Calculated properties

| formula | space group | case | method | remark | result |
|---|---|---|---|---|---|
| Pt₉FeMo₂ | P4/mmm | keeping the Cr₂FePt₉ lattice | HSE12 | - | density of states within about 0.4 eV of the Fermi level 0.386 states/eV per atom; spin polarisation near the Fermi level 17.30 %; largest spin moment on one atom 3.972 μB |
| ScTlF₆ | R-3 | - | SCAN | - | calculated band gap 4.60 eV |
| AlFeRuCr | F-43m | - | PBEsol | - | density of states within about 0.2 eV of the Fermi level 0.854 states/eV per atom; mean Fermi velocity 1.433 10⁵ m/s; spin polarisation near the Fermi level 87.91 %; largest spin moment on one atom 1.060 μB |
| GaRu₂V | P4/mmm | - | PBEsol | - | calculated band gap 0.00 eV |
| CdPdSr₂ | P4/mmm | - | vdW-DF2 | - | volume 31.3 Å³ per atom |
| Nb4VB6 | Cmmm | - | PET-MAD-S 1.6 (machine-learned potential) | without LO-TO splitting | highest zone-center phonon frequency 884 cm⁻¹ |
| Ni₆PdPt₂Ru₃ | Pmm2 | keeping the Fe₃Pt₂PdNi₆ lattice | r2SCAN | - | density of states within about 0.4 eV of the Fermi level 1.491 states/eV per atom |
| AgCo₂Nb | Fm-3m | - | PBEsol | - | reflectance at 589 nm 56.01 %; refractive index at 589 nm 3.862; refractive index at 193 nm 1.018 |